Computed values

| Formula | Symmetry | Case | Theory | Result |
|---|---|---|---|---|
| ordered MgS₀.₅Te₀.₅ | P-4m2 | - | mBJ | calculated E_gap 2.75 eV |
| Rb4VS4 | P-43m | +2% biaxial strain in the (110) plane | r2SCAN | magnetic moment per atom 0.11 μ_B/atom |
| ordered Si₀.₂₅Ge₀.₇₅ | C2/m | - | PBE | calculated E_gap 0.16 eV |
| S4 Sn1 Zr1 | Cmmm | - | LDA | density of states within about 0.2 eV of the Fermi energy 0.112 states/eV per atom |